Simulation summary

compound & space group & system & functional & remark & result \\
\hline
TmZnSn$_2$ & P4/nmm & - & r2SCAN meta-GGA & - & density of states within about 0.2 eV of the Fermi level 1.054 states/eV per atom; spin polarisation near the Fermi level -57.55 %; largest spin moment on one atom 1.518 μB \\
ordered Hf$_{0.75}$Zr$_{0.25}$S$_{1.25}$Te$_{0.75}$ & Pm & neutral S vacancy (site 3 of 5), 24-atom cell, chemical potentials of the pure elements & BEEF-vdW & doubtful: it includes the strain energy of another functional's geometry & formation energy 4.13 eV \\
Mg5PdIn & P4/mmm & Hg substituting for In, 1 in 4 & r2SCAN meta-GGA & - & density of states within about 0.4 eV of the Fermi level 0.344 states/eV per atom \\
Y$_2$Rh$_3$Ge & R-3m & Ga replacing Ge, substituted fraction x = 1/4 & WC & doubtful: it includes the strain energy of another functional's geometry & substitution energy 0.22 eV \\
ordered Ga$_{0.25}$Al$_{0.75}$As$_{0.5}$Sb$_{0.5}$ & P-4m2 & neutral Sb vacancy, calculated in a cell of 32 atoms & r2SCAN meta-GGA & - & mean outward shift of the defect site's first shell of neighbours -0.239 Å; largest shift of a host atom 0.439 Å \\
La$_2$CoCuO$_6$ & R-3 & (11-20) face, 10.9 Å thick & r2SCAN meta-GGA & doubtful & surface energy 1.00 J/m2 \\
Fe$_6$CoGe & P4/mmm & neutral Fe vacancy (site 1 of 3), 32-atom cell, chemical potentials of the pure elements & MACE-MPA-0 (machine-learned potential) & - & formation energy 1.33 eV \\
Fr2ThAt6 & Fm-3m & Se substituting for At, 1 in 24 & r2SCAN meta-GGA & - & lattice constant a 12.44 Å; mean distance from the doped site to its nearest neighbour 2.721 Å; change in volume per atom -1.617 % \\
Pt$_3$AuPd$_2$Cu$_6$ & I4mm & - & GGA-PBEsol & - & volume 13.3 Å³/atom \\
ZrIr2Pd & P4/mmm & W substituting for Zr, 1 in 8 & PET-OMat-S (machine-learned potential) & - & substitution energy 1.98 eV \\
primitive-mixed CuAu CZTS & - & - & r2SCAN meta-GGA & - & lattice constant a 5.404 Å; lattice constant c 5.424 Å \\
Ta$_8$Co$_3$NiAl$_{12}$ & R-3m & - & BEEF-vdW & - & formation energy -0.42 eV/atom \\
LaIr$_2$GaGe & P4/nmm & - & r2SCAN meta-GGA & - & volume 18.7 Å³/atom \\
Ba$_2$AgAuSb$_2$ & P-6m2 & - & r2SCAN meta-GGA & - & lattice constant a 4.827 Å; lattice constant c 9.381 Å \\
Ruddlesden-Popper barium orthostannate & - & S replacing O (next to 2 Sn), substituted fraction x = 1/20 & r2SCAN meta-GGA & - & calculated widest gap near the Fermi level 3.015 eV; calculated gap between filled and empty levels 3.015 eV \\
MgZr$_2$In & P4/mmm & Zn replacing Mg, substituted fraction x = 1/8 & r²SCAN+SOC & doubtful: it includes the strain energy of another functional's geometry & substitution energy -0.32 eV \\